## Al3AgLa2 (P6_3/mmc)
r2SCAN results
ħω_p (intraband, unscreened): 3.44 eV
minimum unscreened ħω_p over polarizations: 3.18 eV
lowest volume plasmon energy E_p: 12.50 eV
plasmonic FOM (−Re ε/Im ε) at 633 nm: 0.11
solar absorptivity of the opaque material: 38 %
light transmittance τ_v of a 10 nm layer: 17 %

## Al3Pt2Ir (P4/mmm)
r2SCAN results
ħω_p (intraband, unscreened): 6.07 eV
minimum unscreened ħω_p over polarizations: 5.07 eV
lowest volume plasmon energy E_p: 20.57 eV
plasmonic FOM (−Re ε/Im ε) at 633 nm: 0.42
solar absorptivity of the opaque material: 38 %
light transmittance τ_v of a 10 nm layer: 40 %